Calculated properties

formula & space group & system & method & remark & result & expt. \\
\hline
ordered PtTe$_{0.25}$S$_{0.75}$ & #121 & - & DFT (PBEsol) & doubtful: the gap is so narrow that the bands may be inverted & hole mass (harmonic mean over directions) 0.578 m_e & - \\
B1 In1 N2 & #115 & - & DFT (PBE) & - & hole mass (harmonic mean over directions) 0.283 m_e & - \\
B3 AlAs & - & under biaxial strain of -1% in the (111) plane & MS2 & - & hole mass (harmonic mean over directions) 0.291 m_e; energy relative to the unstrained cell 2.655 meV/atom; mean in-plane stress, positive in tension -1.784 GPa & - \\
T2-MgAl$_2$C$_2$ & - & [11$\bar{2}$0] axis strained by +2%, remaining dimensions unchanged & DFT (PBEsol) & doubtful & hole mass (harmonic mean over directions) 0.639 m_e & - \\
InAl2PAs2 & I-4m2 & +1.5% biaxial strain in the (001) plane & DFT-LDA & - & hole mass (harmonic mean over directions) 0.201 m_e; energy relative to the unstrained cell 3.352 meV/atom; mean in-plane stress, positive in tension 1.522 GPa & - \\
cubic perovskite BaSnO$_3$ & - & at 10 GPa & DFT (PBE) & doubtful & hole mass (harmonic mean over directions) 0.975 m_e & - \\
cristobalite-like BPO$_4$ & - & under biaxial strain of +3% in the (100) plane & r2SCAN meta-GGA & - & hole mass (harmonic mean over directions) 3.833 m_e; energy relative to the unstrained cell 11.14 meV/atom; mean in-plane stress, positive in tension 6.149 GPa & - \\
C1 N1 Na1 O1 & #160 & under biaxial strain of -1% in the (0001) plane & DFT (PBE) & - & hole mass (harmonic mean over directions) 2.391 m_e & - \\
ordered Ga$_{0.5}$Al$_{0.5}$P & #115 & under biaxial strain of +1% in the (001) plane & DFT (PBEsol) & - & hole mass (harmonic mean over directions) 0.296 m_e; shear modulus (Hill average) 48.88 GPa; Young's modulus (Hill average) 122.5 GPa; elastic constant C11 155.9 GPa; elastic constant C12 32.10 GPa & - \\
2H-SnS$_2$ & - & +1.5% biaxial strain in (0001), no Poisson relaxation & PBE+D3(BJ) & - & hole mass (harmonic mean over directions) 0.465 m_e; energy relative to the unstrained cell 4.384 meV/atom; mean in-plane stress, positive in tension 2.214 GPa & - \\
3C-SiC & F-43m & at 5 GPa & DFT (PBE) & - & hole mass (harmonic mean over directions) 0.493 m_e & SiC (3C, F-43m) at ambient pressure: hole mass 0.45 m_e \\
ordered In$_{0.5}$Al$_{0.5}$N & #26 & - & DFT (PBE) & - & hole mass (harmonic mean over directions) 0.518 m_e & - \\
As1 Mg1 Na1 & #129 & under biaxial strain of +1% in the (001) plane & DFT (PBEsol) & doubtful & hole mass (harmonic mean over directions) 0.251 m_e & - \\
As1 B2 Sb1 & #160 & - & DFT (PBE) & - & hole mass (harmonic mean over directions) 0.225 m_e & - \\
Cd1 H2 O2 & #164 & - & r²SCAN+D3(BJ) & - & hole mass (harmonic mean over directions) 1.144 m_e & - \\
Zr2N2S & P-3m1 & +2% biaxial strain in the (0001) plane, other dimensions held & WC & - & hole mass (harmonic mean over directions) 0.434 m_e & - \\
rhombohedral perovskite KNbO$_3$ & - & at 4 GPa & DFT (PBEsol) & doubtful & hole mass (harmonic mean over directions) 1.435 m_e & - \\
CuAu-type In$_{0.5}$Ga$_{0.5}$P & - & - & AM05 & - & hole mass (harmonic mean over directions) 0.168 m_e & - \\
ordered Sc$_{0.5}$Al$_{0.5}$N & #115 & - & DFT-LDA & - & hole mass (harmonic mean over directions) 1.770 m_e & - \\
P1 S4 Sb1 & #82 & - & optB88-vdW & - & hole mass (harmonic mean over directions) 0.620 m_e & - \\
dolomite CaMgC$_2$O$_6$ & - & under biaxial strain of -3% in the (0001) plane & DFT (PBEsol) & doubtful & hole mass (harmonic mean over directions) 3.483 m_e & - \\
rocksalt LiCl & #225 & - & GLLB-SC & - & hole mass (harmonic mean over directions) 1.236 m_e & - \\
Al2AsSb & P-4m2 & at 3 GPa & RPBE & - & hole mass (harmonic mean over directions) 0.219 m_e & - \\
zincblende CdS & #216 & - & DFT (PBEsol) & - & hole mass (harmonic mean over directions) 0.272 m_e; shear modulus (Hill average) 17.67 GPa; Young's modulus (Hill average) 48.28 GPa; elastic constant C11 73.12 GPa; elastic constant C12 53.56 GPa & CdS (P63mc): Young's modulus 45 GPa; CdS (hexagonal, P63mc): shear modulus 15 GPa (293 K, polycrystal average from single-crystal data); CdS (wurtzite, zincblende): hole mass 0.8 m_e (300 K) \\